{"compound": "Cd3Hg3SSe2Te3", "space_group": "Cm", "method": "PET-OMat-S (machine-learned potential)", "formation energy [eV per atom]": -0.3}
{"compound": "Ni2AuSn", "space_group": "P4/mmm", "system": "Cd substituting for Sn, 1 in 8", "method": "PBE", "lattice constant a [Å]": 4.121, "lattice constant c [Å]": 3.515, "mean distance from the doped site to its 12 nearest neighbours [Å]": 2.808, "change in volume per atom [%]": -0.194}
{"compound": "delta-CW", "system": "neutral C_{i} defect, under +0.5% of biaxial strain in the (0001) plane, 36-atom cell, W-rich", "method": "PET-MAD-S 1.6 (machine-learned potential)", "formation energy [eV]": 5.6}
{"compound": "W2SSeTe2", "space_group": "P3m1", "system": "Br substituting for S, 1 in 4", "method": "r²SCAN+rVV10", "lattice constant a [Å]": 3.397, "lattice constant c [Å]": 13.63, "mean distance from the doped site to its 3 nearest neighbours [Å]": 2.657, "change in volume per atom [%]": 1.204}